{"compound": "Ga3ZnTi12", "space_group": "P4/mmm", "method": "r²SCAN", "lattice constant a [Å]": 4.006, "cell parameter along the c axis [Å]": 16.01}